{"formula": "Zn7Ge(SH)12Cl2F2", "sg": "P1, no. 1", "xc": "DFT-r2SCAN", "enthalpy of formation [eV/atom]": -0.68}
{"formula": "InZr3N5", "sg": "Cmcm, no. 63", "xc": "DFT-r2SCAN", "enthalpy of formation [eV/atom]": -1.33}
{"formula": "Cs2Ge2Si2O9", "sg": "P-3, no. 147", "xc": "DFT-r2SCAN", "enthalpy of formation [eV/atom]": -2.32}
{"formula": "(100)-oriented Zr3Pt2CuIn2Sb surface", "sg": "I-4m2, no. 119", "xc": "DFT-r2SCAN", "surface energy per unit area [J/m^2]": 1.78}
{"formula": "MnCo3B4", "sg": "Pm", "case": "(210) surface", "xc": "DFT-r2SCAN", "surface energy per unit area [J/m^2]": 2.04}
{"formula": "Cs3InS3", "sg": "C2/m, no. 12", "xc": "r2SCAN+rVV10", "enthalpy of formation [eV/atom]": -1.32}
{"formula": "Cu24Ge7Se", "sg": "Imm2, no. 44", "xc": "DFT-PBEsol", "average volume per atom [Å³ per atom]": 12.3}
{"formula": "silver thioaluminate", "sg": "P-4m2, no. 115", "case": "face: (0 0 1)", "xc": "r2SCAN+rVV10", "area-averaged γ of the equilibrium crystal shape (ECS) [J/m^2]": 0.69, "dominant facet family's share of the equilibrium crystal shape (ECS) area [%]": 58, "flatness of the Wulff polyhedron": 1.18, "elongation of the crystal's equilibrium form": 1, "particle sphericity from the Wulff construction": 0.93, "formation energy of a 5 nm nanoparticle [eV/atom]": -0.746}
{"formula": "SnGeSeS", "sg": "Pmc2_1, no. 26", "xc": "DFT-HSE06", "computed band gap [eV]": 1.27}
{"formula": "ordered Mg0.5Zn0.5O", "sg": "R-3m, no. 166", "xc": "DFT-r2SCAN", "shear modulus μ [GPa]": 92, "Young's modulus of elasticity [GPa]": 236}
{"formula": "(01-1)-oriented LiBa2Mg2Al5N8 surface", "sg": "P-1, no. 2", "xc": "HSE06, as a correction to r2SCAN", "IP_HSE06 [eV]": 2.98, "electron affinity χ calculated with HSE06 [eV]": -0.60}
{"formula": "CsSc3Zr4N8", "sg": "P3m1, no. 156", "xc": "r2SCAN+rVV10", "bulk modulus B [GPa]": 184}